Simulation summary

We ran r2SCAN-D4//ωB97X-D3(BJ) on the gas-phase reaction MoOCl4 + cyclo[OSiH2OSiH2OSiH2OSiH2] → MoO(OSiH2OSiH2OSiH2OSiH2Cl)Cl3 (second reactant: a molecular model of a siloxane ring of four Si; surface modeled: silica) (remark: not checked against measurements; the new group bends back onto the metal, which a surface may not allow) and found that its ΔH_rxn at 298 K is -26.3 kJ/mol.
When the formation of RhF5 and CH3F from RhF6 and CH3 via gas-phase abstraction is calculated with CCSD(T)//ωB97X-D3(BJ) (remark: the same calculation in ωB97M-V missed its lab check on transition metals' reaction enthalpies), the ΔH_rxn at 298 K is -288.8 kJ/mol.
We ran PW6B95-D3(BJ)//ωB97X-D3(BJ) on the gas-phase reaction Al(CH3CH(CH3)O)(CH3)2 + SiH3OSiOSiH3 → Al(Si(CH3)(OSiH3)2)(CH3CH(CH3)O)(CH3) (second reactant: a molecular model of a twofold Si, which is a silylene; surface modeled: silica) (remark: not checked against measurements; the new group bends back onto the metal, which a surface may not allow) and found that its ΔH_rxn at 298 K is -135.9 kJ/mol.
We ran ωB97M-V//ωB97X-D3(BJ) on the gas-phase reaction Al(CH3)3 + SiH3OH → Al(OSiH3)(CH3)2 + CH4 (second reactant: a molecular model of a lone silanol, in its smallest model; surface modeled: silica) (remark: not checked against measurements) and found that its ΔH_rxn at 298 K is -170.6 kJ/mol, its Gibbs free energy of the products relative to the reactants at 100 °C and 1 bar is -166.8 kJ/mol, its Gibbs free energy of the products relative to the reactants at 200 °C and 1 bar is -164.8 kJ/mol, its Gibbs free energy of the products relative to the reactants at 300 °C and 1 bar is -162.6 kJ/mol and its Gibbs free energy of the products relative to the reactants at 400 °C and 1 bar is -160.1 kJ/mol.
When the gas-phase conversion of Ga(CH3)3 to Ga(CH3)2I via protonolysis by HI with release of CH4 is calculated with CCSD(T)//ωB97X-D3(BJ), the ΔH_rxn at 298 K is -157.9 kJ/mol.
We ran ωB97M-V//ωB97X-D3(BJ) on the gas-phase protolysis Si(CH3)3(N(CH3)2) + CH3OH → Si(CH3)2(N(CH3)2)(OCH3) + CH4 and found that its ΔH_rxn at 298 K is -120.9 kJ/mol, its Gibbs free energy of the products relative to the reactants at 100 °C and 1 bar is -113.3 kJ/mol, its Gibbs free energy of the products relative to the reactants at 200 °C and 1 bar is -110.6 kJ/mol, its Gibbs free energy of the products relative to the reactants at 300 °C and 1 bar is -107.8 kJ/mol and its Gibbs free energy of the products relative to the reactants at 400 °C and 1 bar is -104.8 kJ/mol.
We ran ωB97M-V//ωB97X-D3(BJ) on the gas-phase ligand exchange Al(CH3CH(CH3)O)(CH3)2 + BH3 → AlH(CH3)2 + BH2OCH(CH3)2 (remark: not checked against measurements) and found that its ΔH_rxn at 298 K is -15.3 kJ/mol, its Gibbs free energy of the products relative to the reactants at 100 °C and 1 bar is -19.0 kJ/mol, its Gibbs free energy of the products relative to the reactants at 200 °C and 1 bar is -20.4 kJ/mol, its Gibbs free energy of the products relative to the reactants at 300 °C and 1 bar is -21.9 kJ/mol and its Gibbs free energy of the products relative to the reactants at 400 °C and 1 bar is -23.4 kJ/mol.
When the gas-phase abstraction Ru(CH2CHCHCH2)(PhEt) + Cl → Ru(cyclo[C(CH2CH2)CHCHCHCHCH])(CH2CHCHCH2) + HCl (PhEt: ethylbenzene) is calculated with r2SCAN-D4//ωB97X-D3(BJ) (remark: the same calculation in ωB97M-V missed its lab check on transition metals' reaction enthalpies), the ΔH_rxn at 298 K is -26.0 kJ/mol.